Formula, Space group, System, experiment, Functional, Remark, Result
TiTaWMo intermetallic, Cmm2, "(010) surface plane, slab thickness = 4.5 Å", -, EAM (force field), -, surface energy γ 2.0 J m-2
α-LiH2N, I-4, "C substituting for N, 12.5% C", -, DFT (PBEsol), -, total spin magnetic moment of the cell 1 μB
MnFeP2S6, C2, "freestanding sheet, 1-layer slab", -, rev-vdW-DF2, -, density of states within about 0.2 eV of the Fermi energy 0.780 states/eV per atom; spin polarisation of the electronic states near the Fermi level -0.86 %; maximum local spin moment 3.961 μB
strontium copper antimonide SrCu2Sb2, P4/nmm, "(100) surface plane, slab thickness = 9.1 Å", -, DFT (PBEsol), -, vacuum work function 4.1 eV
calcium zirconium ruthenium oxide Ca2ZrRuO6, I4/m, -, -, SevenNet-0 (machine-learned potential), -, volume per atom 13 A^3/atom
W3MoS7Te, Cm, "freestanding sheet, 1-layer slab", -, DFT-LDA, -, direction-averaged hole mass m_h (harmonic mean) 0.819 m₀
SnGeSSe, Pmc2_1, "freestanding sheet, layer count 2", -, rev-vdW-DF2, -, m_e* 0.48 m₀
potassium tin arsenide KSnAs, -, "(10-10) surface slab, slab thickness of about 7 Å", -, PBE0@PBE, -, calculated minimum direct band gap 1.735 eV
lithium zinc phosphide LiZnP, F-43m, "(110) surface plane, slab thickness = 6.1 Å", -, PBE+D3(BJ), -, calculated minimum direct band gap 1.303 eV
NiSnSb2, R3m, "(11-20) surface, 6.3 Å film", -, DFT (PBE), -, density of states within about 0.2 eV of the Fermi energy 0.729 states/eV per atom
tungsten molybdenum silicide WMoSi4, Cmmm, -, -, PET-MAD-S 1.6 (machine-learned potential), -, lowest zone-center optical phonon frequency (negative if imaginary) 196.0 cm⁻¹
CuPt-ordered Ga2PAs, -, "neutral P monovacancy (VP), 28 atoms per supercell", -, SCAN, -, total spin magnetic moment of the cell 0.997 μB; maximum local spin moment 0.075 μB
In3GaSe3S, P3m1, "Si substituting for Ga, 1 in 4", -, r2SCAN+D3(BJ), doubtful: it includes the strain energy of another functional's geometry, substitution energy 1.9 eV
Al4Se3S, P3m1, "substitutional Sn impurity at the Al site (SnAl) (site 1 of 4), 1 out of 16", -, PBE+D3(BJ), -, "unit-cell edge length a 3.705 Å; c 16.11 Å; ⟨d_NN⟩ (dopant site, 4-fold coordination) 2.590 Å; volumetric strain based on volume per atom 0.828 %"
B2 FeCo, Pm-3m, "(110) surface, 5.9 Å film", -, DFT (PBEsol), -, mean NN distance 2.386 Å; separation of the film's two opposite outermost atomic planes 3.987 Å; shortest interatomic distance 2.347 Å
GeSi11, P3m1, -, -, r2SCANh, -, calculated largest gap near E_F 0.997 eV; calculated occupied-unoccupied gap 0.997 eV
β-GaS, P63/mmc, -, -, DFT-LDA, -, direction-averaged hole mass m_h (harmonic mean) 0.360 m₀
CSi4, C2/m, -, -, DFT (PBE), -, unit-cell edge length a 7.002 Å; unit-cell parameter b 2.565 Å; c 16.17 Å; cell angle beta (conventional cell) 101.5 degrees
In3GaPAs3, Pmm2, "neutral In vacancy (next to 4 As), 32-atom cell, from the pure elements", -, DFT (PBEsol), -, defect formation enthalpy ΔH_f 3.2 eV
gamma-PtBi2, -, "neutral Bi monovacancy (VBi) (site 1 of 3), 27 atoms per supercell", -, r2SCAN meta-GGA, -, density of states within about 0.4 eV of the Fermi energy 0.401 states/eV per atom
TlI, Fm-3m, "Te substituting for I, 1 in 16", -, revPBE, doubtful, total spin magnetic moment of the cell 0.240 μB; maximum local spin moment 0.128 μB
Sc4S3Se3, -, "substitutional Sn impurity at the Sc site (SnSc) (next to 4 S and 2 Se) in a sheet, 1 out of 8", -, DFT (PBE), -, substitution energy 3.8 eV
wurtzite InSb, P63mc, "(10-10) surface, 4.0 Å film", InSb (F-43m): electron affinity = 4.57 eV, DFT (PBEsol), -, EA 3.7 eV
MgZn3S2Se2, P3m1, "(11-20) surface plane, slab thickness = 4.0 Å", -, PBEsol+D3(BJ), doubtful: it includes the strain energy of another functional's geometry, surface energy γ 0.6 J m-2
CdGeN2, P3m1, -, -, PET-OMAD-S (machine-learned potential), without LO-TO splitting, maximum zone-center phonon frequency (no LO-TO splitting) 838 cm⁻¹
Sb4SeTe5, P2/m, "freestanding sheet, 1-layer slab", -, r2SCAN+D3(BJ), -, m_e* 0.12 m₀
Sc2Ge4TaNbO16, C2, -, -, DFT (PBEsol), -, mass per unit volume 6.321 g/cm³; mean NN distance 1.830 Å; unit-cell edge length a 6.782 Å; unit-cell parameter b 10.40 Å; c 6.782 Å; cell angle beta (conventional cell) 90.00 degrees
Ti2CN, R-3m, "(11-20) surface plane, slab thickness = 7.5 Å", -, DFT-LDA, -, vacuum work function 3.9 eV
GaSe, -, "neutral Se vacancy in a sheet, 36-atom cell", -, PBE+D3(BJ), -, ionization energy 5.5 eV
tungsten silicide WSi2, -, "(101) surface slab, slab thickness of about 9 Å", -, r2SCAN meta-GGA, -, density of states within about 0.2 eV of the Fermi energy 0.407 states/eV per atom
Hf2Se3S, Cm, "freestanding sheet, 1-layer slab", -, PBE+D3(BJ), -, energy of cleavage 0.4 J m-2
InAl2P2As, P3m1, "(11-20) surface, 4.0 Å film", -, DFT (PBEsol), -, surface energy γ 0.7 J m-2